First-principles data

freestanding 2H-WS2 (monolayer, 4% biaxial tensile strain) with one adsorbed Cl atom | r2SCAN+rVV10 (remark: such values missed their lab check) | (+/0) level relative to the valence band maximum -0.11 eV | (+/0) level's depth below the conduction band minimum 1.13 eV | vacuum-referenced (+1/0) charge transition level -5.80 eV | (0/-) level relative to the valence band maximum 0.81 eV | (0/-) level's depth below the conduction band minimum 0.20 eV | vacuum-referenced (0/-1) charge transition level -4.88 eV
MgO (No. 225), Al_Mg–N_O center, in its lowest form at each charge | DD-r2SCAN (remark: the pair may not be bound; not checked against measurements) | (2+/+) level relative to the valence band maximum 1.53 eV | dε(+2/+1)/dP, referenced to the VBM -22 meV/GPa | pressure coefficient of the (+2/+1) transition level relative to the conduction band, as depth below the CBM 86 meV/GPa
w-AlN, Be_Al–V_N center, net spin 1 μB at charge +1 and 0 μB at charge 0 | HISS (remark: this method missed its lab check) | (+/0) level relative to the valence band maximum 2.30 eV | (+/0) level's depth below the conduction band minimum 4.31 eV
C-type O3Sc2, N_O–V_Sc center, in its lowest form at each charge | DD-r2SCAN (remark: its two charges lie on unlike sites or axes; not checked against measurements) | (4+/2+) level relative to the valence band maximum 1.44 eV | dε(+4/+2)/dP, referenced to the VBM -22 meV/GPa | pressure coefficient of the (+4/+2) transition level relative to the conduction band, as depth below the CBM 30 meV/GPa